Simulation summary

crystal, symmetry, case, functional, remark, result
surface-bound SiOH on silicon-terminated Mo₅Si₃(110), -, -, rev-vdW-DF2, -, net Bader charge of the adsorbate 0.03 e; adsorption-induced work function change at a coverage of one adsorbate per 1.01 nm² -0.34 eV; highest adsorbate normal-mode frequency (harmonic approximation) 3692 cm⁻¹
gas-phase reaction PtCl2(CO)2 → PtCl2(CO) + CO, -, -, a collision-limit estimate on ωB97M(2)//PBE0-D3(BJ) with Lindemann falloff, not checked against measurements, log10 of the upper limit to the rate constant in s⁻¹ at 300 °C in 100 Pa of N₂ 0.0
aqueous cleavage of the As-O bond of As(OH)2-OAs(OH)2 (a cluster model of the native oxide of a III-V compound of As) by HCl, -, "direct mechanism with no adduct intermediate, 3 additional explicit waters, preformed etchant complex at 1 mol/L", B3LYP-D4/C-PCM, this method missed its lab check, free energy difference at 25 °C between the two points that fix the ωB97M-V barrier (upper minus lower) 30.1 kJ mol⁻¹
"Co native oxide surface model: wurtzite CoO(0001), 5.7 OH/nm², all bridging", -, "reaction MoF6 → MoF5* + F*, 1.40 nm² periodic slab, gas held at 10 Pa", transition-state theory on r2SCAN+rVV10, this method missed its lab check on sticking probabilities; a higher saddle may lie on the way; a lower path may exist; a structure isn't fully relaxed; other bonds change too; the saddle may be that of another motion, "log10 kr (reverse reaction, kr in s⁻¹) at 250 °C 3.5"
gaseous Ta(tBu)Cl4, -, name: (tert-butyl)tetrachlorotantalum, ωB97X-D3(BJ), -, ∠(Cl–Ta–Cl)_max 166 degrees
amorphous InGaZnO_x (In/Ga/Zn molar ratio 1/2/1), -, "Ga atom (bonded to 4 O at 1.82 to 1.94 Å), quenched sample no. 1, free of defects", LAK on r2SCAN geometries, "such values missed their lab check; a learned potential made the glass; the sign means little, as η is near 1", gallium-71 quadrupolar coupling C_Q 22.8 MHz
amorphous InGaZnO_x (In/Ga/Zn molar ratio 3/2/1), -, "Ga atom (bonded to 5 O; 2.93 Å from the defect) at interstitial H (charge -1; as a hydroxyl; nearest metals Zn at 2.6 Å, Ga at 2.6 Å, In at 2.8 Å, Ga at 2.9 Å and Zn at 3.3 Å)", r2SCAN meta-GGA, "not checked against measurements; a learned potential made the glass; metals trap two of the electrons, and in HSE06 such forms are almost never as stable as charge +1; includes a lasting rearrangement of the glass; without the cell's charged background, about 0.2 eV higher per unit of positive charge; with the core hole its sign may differ", "initial-state contribution to the Ga 1s binding energy shift from the average over Ga atoms in the defect-free film -0.08 eV; initial-state contribution to the Ga 1s binding energy shift, referenced to the same atom with no defect present 0.11 eV"
"freestanding (010)-oriented Hf₀.₅Zr₀.₅O₂ thin film 6 cation layers thick, cut from the ferroelectric orthorhombic Pca2_1 phase", -, "-3% in-plane biaxial strain, no adsorbates, polar axis along [001], Hf and Zr on alternating planes", PBEsol in Quantum ESPRESSO on r2SCAN+rVV10 geometries, not checked against measurements, "surface energy (mean of both faces, relative to the equally strained crystal) 1.91 J/m2"
single Ir atom adsorbed on Ir(111) with 7.8 preadsorbed O atoms per nm², -, surface cell area 1.03 nm², rev-vdW-DF2, this method missed its lab check on clean surfaces, formation energy relative to the Ir bulk phase 1.25 eV; coverage-induced change in adsorption energy from the clean surface (positive if weaker) -0.58 eV
gaseous Sc(NH2)2, -, name: diamidoscandium, ωB97X-D3(BJ), -, Hirshfeld charge on Sc 0.49 e; sum of Hirshfeld atomic charges within each amido ligand -0.25 e; Sc Hirshfeld spin population 0.95; Hirshfeld spin population ρs of each NH₂ ligand 0.02
bare (0001) surface of α-Al₂O₃, -, "surface O atom (bonded to 2 Al, and to Si of the adsorbate; 0.1 Å above the adsorbate-free surface's top heavy atom) beside the adsorbed product of the step SiMe2(NMe2)2 → SiMe2(NMe2)* + NMe2*, adsorbate coverage of 0.73 per nm²", r2SCAN on r2SCAN+rVV10 geometries, the product may have lower forms, "Bader charge on O in the ground state -1.68 e; Q_Bader of O (final state, incl. core-hole charge) -0.98 e"
perovskite-phase SrZrO₃, -, "(111) film biaxially strained by -2%, P21/c structure, pseudo-cubic cell with a ≤ b ≤ c, single domain, clamped at constant strain, 0 K", DFT (PBEsol), not checked against measurements, minimum principal static relative permittivity 29.6; second-largest principal static dielectric constant 30.5; maximum static dielectric eigenvalue ε_max 36.2
glassy InGaZnO₄, -, "O atom (bonded to 1 In, 1 Ga and 2 Zn; 3.09 Å from the defect) at an O vacancy holding two H (charge +2; as one H on metal and a hydroxyl; the missing O was bonded to 3 In; nearest metals In at 2.0 Å, In at 2.1 Å, In at 2.3 Å, Zn at 3.1 Å and In at 3.2 Å)", LAK on r2SCAN geometries, such values missed their lab check; a learned potential made the glass, ¹⁷O quadrupolar coupling constant C_Q 2.12 MHz
initially clean Al(100) after adsorption of 6.3 Cl atoms per nm², -, "reaction Cl(g) → Cl(surface), 1.27 nm² surface cell", r2SCAN+rVV10, "this method missed its lab check; a rebuilt layer, which a real surface needn't reach", "avg. reaction energy, zero to current coverage -3.70 eV"
Al₃Ni₂, P-3m1, "anti-site disordering, long-range order parameter S = 0.75, with 1 fully ordered and 0 fully disordered", DFT (PBEsol), -, ρ_calc 4.80 g/cc; ΔV/V0 vs. the defect-free crystal with equal site count (uncertainty ≥ 0.5 percentage points) 1.9 %
L21 Cu₂InSc, -, at the r2SCAN equilibrium geometry, r2SCAN + Boltzmann transport with a constant mean free path, not checked against measurements, "Δρ⊥/ρ0 (orbital, averaged over three axes, Bλ = 100 T·nm) 1.0 %; Δρ⊥/ρ0 (orbital, averaged over three axes, Bλ = 1000 T·nm) 44 %; orbital Δρ/ρ (B ∥ I, three-axis average, Bℓ = 100 T nm) 0.56 %; orbital Δρ/ρ (B ∥ I, three-axis average, Bℓ = 1000 T nm) 9.4 %"